First-principles data

We ran PBE0-D3(BJ) on gaseous ZrCl3(NHiPr) and found that its shortest Zr-Cl distance (centre to ligand) is 2.338 Å, its longest Zr-Cl distance (centre to ligand) is 2.351 Å, its Zr-N distance (centre to ligand) is 1.972 Å, its intrinsic atomic orbital charge on the central Zr is 1.31 e and its Bader charge on the central Zr is 2.38 e.

We ran ωB97X-D3(BJ) on gaseous ZrCl4(NHMe2)⁺ (doublet, in loosely held pieces, cation of: tetrachloro(dimethylamine)zirconium) and found that its shortest Zr-Cl distance is 2.287 Å and its Zr-N distance is 4.227 Å.